Simulation summary

Within GGA-PBEsol, K2TaSbO6 (space group Fm-3m) is found to have a mean electron mass of 0.36 electron masses. Within r²SCAN, Al2BaB2O7 (space group R32) ((0001) biaxial strain, ε = +3%) (remark: doubtful) is found to have a hole mass (harmonic mean over directions) of 7.332 m_e. Within SevenNet-0 (machine-learned potential), Ni (space group Fd-3m) (at 4.5 GPa) is found to have an enthalpy relative to the hcp structure of 227.1 meV/atom. A nanosheet of MoS2 (in-plane ε_xx = ε_yy = +1.5%) was studied in non-SCC DFTB+LJ (tight binding), where its lowest optical phonon at the zone centre (negative if imaginary) equals 480.6 cm⁻¹. Within GGA-PBE, Al4RhNi3 (space group Im-3m) is found to have a lowest optical phonon at the zone centre (negative if imaginary) of 110.1 cm⁻¹. Al2BiLaO6 (space group I-42m) was studied in LDA (remark: doubtful), where its hole mass (harmonic mean over directions) equals 1.448 m_e. Within GGA-PBE, B1 KBr is found to have a shear modulus (Hill average) of 7.58 GPa, a Young's modulus (Hill average) of 19.13 GPa, an elastic constant C11 of 30.48 GPa, an elastic constant C12 of 4.85 GPa and an elastic constant C44 of 5.26 GPa. Measurements on it find a shear modulus of 7.94 GPa (rock salt, 293 K, Hill average of single-crystal constants, resonance), a Young's modulus of 27 GPa, a C11 of 34.63 GPa (300 K), a C12 of 5.8 GPa (cubic, single crystal, 298 K) and a C44 of 5.05 GPa (adiabatic). InB3N2P2 (space group Pmm2) was studied in r²SCAN+D3(BJ) (remark: doubtful: the gap is so narrow that the bands may be crossed or inverted), where its theoretical smallest direct gap equals 0.635 eV. Within rev-vdW-DF2, HgCs4P2 (space group R-3m) is found to have a hole mass (harmonic mean over directions) of 1.150 m_e. TiLaO2Te (space group P4/mmm) was studied in GGA-PBEsol, where its volume equals 18.2 Å³ per atom. Sr2OCl2 (space group Cmmm) (P = 3 GPa) was studied in HSE06@PBE, where its theoretical band gap equals 5.02 eV. A nanosheet of GaSe was studied in LDA (remark: without LO-TO splitting), where its top optical phonon equals 312 cm⁻¹. VSnS3Se (space group P21/m) (-1.5% uniaxial strain along [001]) was studied in PBE+D3(BJ), where its volume equals 20.2 Å³ per atom. Within EAM (force field), W2Ta (space group Fmmm) ((001) biaxial strain, ε = +1.5%) (remark: without LO-TO splitting) is found to have a top optical phonon of 200 cm⁻¹. Within BLYP, TiZrBa2O6 (space group Fm-3m) (remark: without LO-TO splitting) is found to have a top optical phonon of 721 cm⁻¹. Pb2SSe (space group R-3m) was studied in PET-OMat-S (machine-learned potential), where its bulk modulus equals 48 GPa.